With AM05, we obtain for W₂C [P-3m1, #164] (on the lattice of Ta2C) a density of states within about 0.2 eV of the Fermi level of 0.543 states/eV per atom and a mean Fermi velocity of 6.222 10⁵ m/s. With LDA (VWN), we obtain for TaRuAlCo [Pmmm] a density of states within about 0.2 eV of the Fermi level of 0.749 states/eV per atom, a mean Fermi velocity of 2.978 10⁵ m/s, a spin polarisation near the Fermi level of 22.29 % and a largest spin moment on one atom of 0.409 μB. Calculations on RuCoPtSi6 [Imm2] (+1% biaxial strain in the (100) plane) with WC yield a density of states within about 0.2 eV of the Fermi level of 0.392 states/eV per atom. With WC, we obtain for Ni5Zn2Al3 [P4/mmm] (+2% biaxial strain in the (100) plane) a density of states within about 0.2 eV of the Fermi level of 0.494 states/eV per atom. With DFT (PBE), we obtain for HfTa₃ [P-6m2, #187] a density of states within about 0.2 eV of the Fermi level of 1.330 states/eV per atom and a mean Fermi velocity of 3.657 10⁵ m/s. Calculations on Ru₂PtNi [P4/mmm, #123] (-2.4% uniaxial strain along [100]) with DFT (PBE) yield a density of states within about 0.2 eV of the Fermi level of 1.690 states/eV per atom, a mean Fermi velocity of 2.971 10⁵ m/s, an energy relative to the unstrained cell of 7.059 meV/atom and a uniaxial stress, positive in tension of -6.559 GPa. With DFT (PBEsol), we obtain for hcp Os (at 7.5 GPa) a density of states within about 0.2 eV of the Fermi level of 0.566 states/eV per atom and a mean Fermi velocity of 8.222 10⁵ m/s. With DFT (PBE), we obtain for Ba₂Ag₂CSe [P-6m2, #187] (at 1 GPa) (remark: doubtful) a density of states within about 0.2 eV of the Fermi level of 0.100 states/eV per atom.